Computed values

| compound | symmetry | system | method | remark | ionization potential [eV] | experiment |
|---|---|---|---|---|---|---|
| AsP | P3m1 | nanosheet, 1L | r2SCAN | doubtful | 6.37 | - |
| RbK4F5 | C2/m | (100) surface, 11.0 Å film | r2SCAN+D4 | - | 5.71 | - |
| (110)-oriented Cs₂TiF₆ surface | Fm3̄m | film thickness 12.7 Å | HISS+SOC | - | 10.56 | - |
| GaTe | R3̄m | nanosheet, 3-layer stack | r2SCAN | - | 4.95 | GaTe (C2/m): ionisation energy 4.95 eV |
| Zr₂Sn₃S₅Se₅ | Cm | nanosheet, 1L | HISS | - | 6.97 | - |
| (100)-oriented KGdPdO₃ surface | C2/m | film thickness 6.3 Å | HSEsol | - | 4.22 | - |
| Ba2OHI | - | (100) film, about 12 Å thick (on the ordered crystal's own axes), with Sr for the outermost Ba | r2SCAN | - | 5.17 | - |
| AsSe₂ | C2/m | nanosheet, 1L | rVV10 | - | 5.19 | - |
| SrYCuS3 | P21/m | (010) surface, 7.7 Å film | r2SCAN | - | 4.85 | - |
| (001)-oriented perovskite InCrO₃ surface | - | film thickness 7.7 Å | HISS | not the ground state | 7.07 | - |
| In₂S₂Se | - | nanosheet | HSE06 | - | 7.09 | - |
| Na₂PdCl₆ | - | nanosheet | HSEsol | - | 8.85 | - |
| (100)-oriented BeHg₃Te₄ surface | I4̄2m | film thickness 6.3 Å | HSE06 | - | 5.82 | - |
| BaZn2Sb2 | P-3m1 | (11-20) surface, 9.1 Å film | LDA | - | 3.74 | - |
| Ga2O3 | Pbcn | (010) surface, 5.0 Å film | HSE06 | - | 7.55 | - |
| (001)-oriented CsTl₂NbTe₄ surface | I4̄2m | film thickness 13.5 Å | PBEsol | - | 5.19 | - |